| compound | space group | system | measured | theory | remark | result |
|---|---|---|---|---|---|---|
| Ag4BrClI2 | I4mm | two-dimensional (2D) nanosheet, 1 monolayer | - | PBE+D3(BJ) | - | ΔHf -0.30 eV/atom |
| TlCsP2S6 | Imm2 | (100) slab, film thickness 14.2 Å | - | PBEsol | - | E_vac − E_VBM 5.70 eV |
| Mn | Fm-3m | (001) slab, film thickness 10.5 Å | - | PBE | doubtful | DOS within ~0.2 eV of EF 1.769 states/eV per atom |
| Sn2Cd2AsP3 | C2 | cadmium-site zinc (Zn_Cd), 1 of 8 replaced | - | PET-OMat-S (machine-learned potential) | - | substitution energy -0.24 eV |
| SnZrSrBaO6 | F-43m | - | - | PBE | - | modulus of rigidity (Hill average) 89.38 GPa; E_VRH 221.9 GPa; VRH Poisson's ratio 0.241; polycrystalline P-wave velocity 6.604 km/s; polycrystalline transverse sound velocity 3.857 km/s; elastic Debye temperature θD 520.2 K |
| Ru2PtNi | P4mm | - | - | PBE | - | elastic Debye temperature θD 436.3 K |
| Hf2SrBaO6 | I-42m | (100) slab, film thickness 8.8 Å | - | PBE | - | CBM depth below vacuum 2.28 eV |
| Pb6SSe3Te2 | Pm | neutral Se-on-Pb antisite (site 2 of 6), 24-atom cell | - | PBEsol | - | average outward relaxation of the first-neighbor shell around the defect 0.119 Å; largest displacement of a host atom 0.318 Å |
| Ga5P4Sb | Cm | - | - | MACE-MPA-0 (machine-learned potential) | - | mean atomic volume 22.5 A^3/atom |
| Bi2O2Se | I4/mmm | (100) slab, film thickness 5.9 Å | - | PBE | - | work function φ 4.25 eV |
| zinc-blende AlP | F-43m | (110) surface, 11.7 Å film | - | HSE06 | - | E_vac − E_VBM 6.22 eV |
| PdIrGe | P4/nmm | - | - | PBE | - | a-axis length 3.899 Å; lattice parameter c 6.328 Å |
| Cd2SeS | Pmn2_1 | - | - | PBE | - | mean atomic volume 27.9 A^3/atom |
| Al3PAs2 | P3m1 | (11-20) slab, film thickness 8.0 Å | - | PBE+D3(BJ) | - | E_vac − E_VBM 5.48 eV |
| B2 MnNi | Pm-3m | - | - | PBE | - | DOS within ~0.4 eV of EF 0.712 states/eV per atom; spin polarization P close to the Fermi level -44.65 %; maximum spin magnetic moment on a single atom 3.533 Bohr magnetons |
| ZrTiS3Se | P3m1 | Cl substituting for Se, 1 in 4 | - | HSE06 | doubtful | theoretical largest energy gap near the Fermi level 0.619 eV; cell spin magnetic moment 1 Bohr magnetons; maximum spin magnetic moment on a single atom 0.321 Bohr magnetons |
| Ti3N2O3 | Cm | Nb substituting for Ti (site 5 of 6), 16.7% Nb | - | r²SCAN | doubtful: the moment doesn't fit the electron count, so bands are partly filled on this k-mesh | cell spin magnetic moment 0.520 Bohr magnetons; maximum spin magnetic moment on a single atom 0.127 Bohr magnetons |
| In5N4As | Imm2 | (100) surface, 5.5 Å film | - | SevenNet-l3i5 (machine-learned potential) | - | E_surf 0.84 J m-2 |
| NiPtCo | P4/nmm | (100) slab, film thickness 5.3 Å | - | EAM (force field) | - | E_surf 2.59 J m-2 |
| Al2Ga2PSb3 | P-4m2 | - | - | PBEsol | - | a-axis length 4.224 Å; lattice parameter c 11.96 Å |
| W5Ge3 | P63/mcm | neutral W vacancy (8-fold site), 32-atom cell | - | LDA | - | DOS within ~0.4 eV of EF 0.659 states/eV per atom |
| Al2BN3 | Amm2 | - | - | rev-vdW-DF2 | - | mean atomic volume 11.0 A^3/atom |
| NiCoFe | I4mm | (100) slab, film thickness 5.0 Å | - | PBE | - | magnetic moment per atom 1.78 Bohr magnetons per atom |
| Be3BaO4 | P-62c | neutral beryllium vacancy (V_Be) (3-fold site), pure-element reservoirs, 64-atom supercell | - | PET-OMat-S (machine-learned potential) | - | formation energy E_f 7.13 eV |
| WAlN2 | Cm | - | - | AM05 | - | DOS within ~0.4 eV of EF 0.198 states/eV per atom |
| Fe3Co2 | - | (0001) film, about 8 Å thick ({111} on the underlying cubic axes) | - | PW91 | - | magnetic moment per atom 2.30 Bohr magnetons per atom |
| TiRuNiAl | P4mm | (110) surface, 6.4 Å film | - | PBEsol | - | theoretical energy band gap 0.00 eV |
| Al2GaAs3 | I-4m2 | (100) slab, film thickness 4.0 Å | - | r2SCAN+D3(BJ) | - | CBM depth below vacuum 3.67 eV |
| SnSi2Ge3 | Pmn21 | (100) surface, 4.1 Å film, hydrogen-capped | - | HSE06@PBE | - | theoretical minimum direct energy gap 2.736 eV |
| rutile ZnF2 | P42/mnm | Au substituting for Zn, 1 in 8 | undoped ZnF2 (P42/mnm): band gap 7.0 eV | PBE+D4 | doubtful | theoretical largest energy gap near the Fermi level 0.802 eV |
| CdNa2Cl4 | Pbam | (010) slab, film thickness 11.8 Å | - | PBEsol | - | CBM depth below vacuum 3.19 eV |
| AlIn3O6 | R3 | indium-site cadmium (Cd_In) (site 1 of 3), 1 of 12 replaced | - | PW91 | doubtful: it includes the strain energy of another functional's geometry | substitution energy 2.57 eV |